{"formula": "unsupported (111) nanosheet of 3 cation layers taken from the cubic P-43m polymorph of HfO₂", "case": "bare, held to its symmetry", "xc": "r2SCAN+rVV10", "remark": "not checked against measurements; keeps its phase only while its symmetry is held", "effective coordination number in cation layer 1 (counted from the face with the higher vacuum level)": 6.6, "effective coordination number in cation layer 2 (counted from the face with the higher vacuum level)": 7.6, "effective coordination number in cation layer 3 (counted from the face with the higher vacuum level)": 6.6}
{"formula": "reaction Ru(EtCp)(dmpd)(g) + 4 CH3CH(CH3)OH(g) → Ru(s) + 4 CH3C(CH3)O(g) + 7 C2H4(g)", "case": "dmpd: 2,4-dimethylpentadienyl", "xc": "RPBE//rev-vdW-DF2", "remark": "this method missed its lab check, putting depositions too far uphill", "electronic reaction energy [eV]": 3.20, "reaction free energy with each gas at 1 bar (200 °C) [eV]": -2.65, "reaction free energy with each gas at 1 bar (300 °C) [eV]": -3.72, "reaction free energy with each gas at 1 bar (400 °C) [eV]": -4.78}
{"formula": "a-InGaZnO (In:Ga:Zn = 4:2:3)", "case": "O atom (bonded to 1 In, 1 Ga and 2 Zn at 1.85 to 2.28 Å), defect-free, quenched sample 5", "xc": "r²SCAN", "remark": "such values missed their lab check; a learned potential made the glass", "quadrupole coupling C_Q of ¹⁷O [MHz]": 2.75, "field-gradient asymmetry η": 0.29}
{"formula": "reaction Ir(MeCp)* + H* → Ir* + MeCpH* on Ir(211)", "case": "MeCpH: 1-methylcyclopentadiene", "xc": "optB88-vdW//rev-vdW-DF2", "remark": "this method puts whole depositions too far uphill", "reaction energy (each species adsorbed separately) [eV]": 0.25}
{"formula": "amorphous In-Ga-Zn oxide (In:Ga:Zn = 1:1:4)", "case": "Zn atom (bonded to 5 O; 3.29 Å from the defect) at an O vacancy (charge 0; the missing O was bonded to 1 In, 1 Ga and 2 Zn; nearest metals Ga at 1.6 Å, Zn at 1.7 Å, In at 2.4 Å, Zn at 2.6 Å and Zn at 3.3 Å)", "xc": "LAK on r2SCAN geometries", "remark": "such values missed their lab check; a learned potential made the glass; the sign means little, as η is near 1", "quadrupole coupling C_Q of ⁶⁷Zn [MHz]": 26.6}
{"formula": "a-InGaZnO (In:Ga:Zn = 2:2:1)", "case": "O atom (bonded to 4 In at 2.10 to 2.65 Å), defect-free, quenched sample 7", "xc": "r2SCAN with semicore states", "remark": "such values missed their lab check; a learned potential made the glass", "quadrupole coupling C_Q of ¹⁷O [MHz]": 3.34}
{"formula": "α-Al₂O₃", "case": "Oᵢ-Oᵢ, charge 0, atom: Al with 6 O at 1.80 to 2.10 Å, 1.8 Å from the defect", "xc": "HSE06 ΔSCF on r2SCAN geometries", "remark": "such values missed their lab check, which had only other elements", "core-level Al 2p binding-energy shift (relative to the perfect crystal) [eV]": -0.40}
{"formula": "CH₂CCCH* → CH₂CC* + CH* on Rh(211)", "xc": "optB88-vdW//rev-vdW-DF2", "remark": "not checked against measurements", "reaction energy (each species adsorbed separately) [eV]": -0.50}
{"formula": "gaseous BMe(NMe2)2", "case": "name: bis(dimethylamino)(methyl)borane", "xc": "ωB97M-V//ωB97X-D3(BJ)", "vertical ionization energy [eV]": 7.72}
{"formula": "α-quartz SiO₂", "case": "point defect Cd(Si), net spin 1 μB at charge +1 and 0 μB at charge 0", "xc": "r2SCAN + one-dimensional multiphonon theory with HSE06 coupling", "remark": "it has rearranged away from the named sites; the same atoms are lower as another defect; from an extrapolated curve; other routes probably dominate; such values missed their lab check badly, and real capture can be far faster", "direct multiphonon capture cross-section at 300 K (hole capture at charge 0) [cm²]": 7.8e-16}
{"formula": "diffusion of the Sc vacancy along the coincidence interface of Al3Sc(111) with Ti-terminated TiN(111)", "case": "matched at 1:4 surface cells, rotated by 0°, TiN strained by -3.4% and -3.4%", "xc": "r²SCAN", "remark": "this method missed its lab check; an idealized interface", "segregation energy from the same defect in bulk Al3Sc (negative if bound) [eV]": 0.11}
{"formula": "electron-induced heterolysis BH₂(SiH₃) → BH₂⁺ + SiH₃⁻ in the gas phase", "xc": "PBE0-D3(BJ)//ωB97X-D3(BJ)", "remark": "not checked against measurements", "thermochemical threshold energy at 0 K [eV]": 10.67}